1. bare α-quartz SiO2(0001), closed by siloxane bridges, reaction HfCl4 → HfCl3* + Cl* (dissociative adsorption), 1.44 nm² cell: r2SCAN+rVV10 ΔE_ZPE of adsorption, prior to reaction 0.01 eV
2. CoAl (Pm-3m), free-standing 1.84 nm thick (100) film, 13 atomic layers, both faces Al-terminated: DFT (PBEsol) maximum atomic magnetic moment 0.51 μ_B, lowest site magnetic moment (largest moment taken as positive) 0.00 μ_B, Σμ_i over all atoms in the 13-atom cell 1.42 μ_B
3. gas-phase dissociation Ti(MeCp)F3⁻ → Ti(MeCp)F2 + F⁻: ωB97M-V//ωB97X-D3(BJ) (remark: not checked against measurements) energy of dissociation at 0 K 3.20 eV
4. the 180° domain wall on (110) in polar orthorhombic (Pca21) Hf0.5Zr0.5O2, with the tetragonal pattern reversed and the polar layers in register, cations ordered in planes that alternate along c: HSE06 on r2SCAN+rVV10 geometries (remark: not checked against measurements) domain wall formation energy per unit area 202.2 mJ/m², barrier to translate the whole wall by one step with each O remaining in its original cation tetrahedron 542.7 mJ/m²
5. 3C-SiC: HSE06 hybrid DFT C–Si interatomic distance (4 closest Si neighbours) 1.88 Å, harmonic carbon–silicon stretch constant for the 4 closest silicon atoms 10.5 eV/Å²
6. zinc-blende AlSb, carbon replacing antimony, charge -1, no free-carrier scattering, 1e20 defects/cm³: HSE06 (partly with r2SCAN force constants) + T-matrix and Boltzmann transport (remark: the same calculation in r2SCAN missed its lab check on dopants that give free carriers; the defect's scattering is probably a little low) average rate of phonon scattering by defects at 0.5 THz 0.066 ns⁻¹, average rate of phonon scattering by defects at 1 THz 1.3 ns⁻¹, average rate of phonon scattering by defects at 1.5 THz 9.9 ns⁻¹, average rate of phonon scattering by defects at 2 THz 44 ns⁻¹, average rate of phonon scattering by defects at 3 THz 130 ns⁻¹
7. S segregated to the coincidence interface between Mo(110) and Si-terminated 3C-SiC(111), most stable site, one solute atom per 0.84 nm², matched at 6:5 surface cells, rotated by 19.5°, SiC strained by 2.3% and 0.2%: r2SCAN meta-GGA (remark: an idealized interface, with no sites tried inside the SiC) minimum S-Mo distance from the solute 2.32 Å, minimum S-Si distance from the solute 2.85 Å, minimum S-C distance from the solute 3.10 Å, q_Bader of the S solute -0.98 e, V_Vor(S solute) 16.2 Å³
8. amorphous InGaZnO4 quenched at 3 K/ps, Zn atom (neighbours O at 1.91, 1.99, 2.09 and 2.26 Å; H at 1.81 Å; nearest metal Zn at 2.81 Å; 1.81 Å from the defect) at an O vacancy holding one H (charge +1; as H on metal; the missing O was bonded to 2 In, 1 Ga and 1 Zn; nearest metals In at 2.1 Å, Zn at 2.2 Å, Ga at 2.2 Å, In at 2.8 Å and Ga at 3.3 Å): LAK ΔSCF on r2SCAN geometries (remark: not checked against measurements; a learned potential made the glass; includes a lasting rearrangement of the glass; without the cell's charged background, about 0.2 eV higher per unit of positive charge) ΔE_B(Zn 2p) with respect to the pristine-film Zn average -0.08 eV
9. gas-phase reaction Ti(CF3)(OMe)3 → Ti(CF3)(OMe)2 + OMe: a collision-limit estimate on ωB97M(2)//PBE0-D3(BJ) (remark: not checked against measurements; a species has a lower, rearranged form) upper limit of log10 k∞ (k∞ in s⁻¹) at 200 °C -25.6, upper limit of log10 k∞ (k∞ in s⁻¹) at 300 °C -17.6, upper limit of log10 k∞ (k∞ in s⁻¹) at 400 °C -12.1
10. tellurium–thallium neutral-atom pair in isolation, lowest electronic state found, classical scattering by the repulsive part of the potential, by centre-of-mass energy: scalar-relativistic CCSD(T) (remark: not checked against measurements) σ_m at 100 eV 5.97 Å², σ_m at 300 eV 3.97 Å²
11. CH3 on Si(100)(2×1) with a single OH and a single H on each dimer, the OH groups aligned on one side of the row, coverage 0.85 per nm², intact: r2SCAN+rVV10 (remark: a self-trapped state could be lower; the gap nearly closes, so it's sensitive to the cell and method; at best metastable, as a reacted form is lower in r2SCAN+rVV10; a bond of the surface opens) E_def(surface) 1.91 eV, adsorbate distortion energy 0.37 eV, interaction energy of the deformed adsorbate and surface -3.38 eV, nonlocal dispersion contribution to the adsorption energy -0.16 eV, ΔZPE of adsorption 0.17 eV, harmonic wavenumber of the highest-frequency adsorbate mode 3095 1/cm
12. the aqueous cleavage of the Si-Si bond of Si(OH)3-SiH3 (a cluster model of silicon) by HF, no further explicit waters, etchant at 1 mol/L, direct path with no adduct: PBE0-D3(BJ)/SMD//B3LYP-D4 (remark: this method missed its lab check) largest free energy barrier at 25 °C measured from the reactants or any preceding minimum 159.6 kJ/mol, log10 of the Eyring rate constant per bond (s⁻¹) at 25 °C and 1 M etchant -15.2
13. amorphous multicomponent oxide with In, Ga and Zn cations in a mole ratio of 2:1:1, In atom (bonded to 5 O; 3.49 Å from the defect) at interstitial H (charge +1; as a hydroxyl; nearest metals In at 2.7 Å, In at 2.7 Å, In at 2.8 Å, In at 3.2 Å and Ga at 3.4 Å): LAK on r2SCAN geometries (remark: such values missed their lab check, which had only other elements; a learned potential made the glass) C_Q(¹¹⁵In) -67 MHz
14. the reaction Ru(CH2CHCHCH2)(PhEt)* → Ru(CH2CHCHCH)(PhEt)* + H* on Ru(0001), PhEt: ethylbenzene: r2SCAN+rVV10//rev-vdW-DF2 (remark: the same calculation in rev-vdW-DF2 missed its lab check) barrier height from the adsorbed reactant to the transition state 0.43 eV, energy of the activated complex relative to the reactant in the gas phase -3.48 eV
15. CuAl2 (I4/mcm), vacancy-assisted magnesium migration, on Al's site, paired with a vacancy of Al: PBEsol on r2SCAN geometries (remark: not checked against measurements) vacancy–solute binding energy, positive for attraction 0.55 eV
16. AuAl (P21/m), 0.2 at.% excess Al, cell with β = 92°: PBEsol + dilute-defect thermodynamics (remark: the same calculation in r2SCAN missed its lab check on diffusion in compounds; a lower path may exist) effective activation energy for diffusion via Au vacancies along the b axis at 300 °C (formation + migration) 1.26 eV, effective activation energy for diffusion along b via the Al antisite-vacancy pair at 300 °C (formation + migration) 1.01 eV, effective activation energy for diffusion along b via the Au antisite-vacancy pair at 300 °C (formation + migration) 3.96 eV, effective activation energy for divacancy-mediated diffusion along the b axis at 300 °C (formation + migration) 1.97 eV, E_a^eff (Al_i, b axis, 300 °C), formation + migration 1.61 eV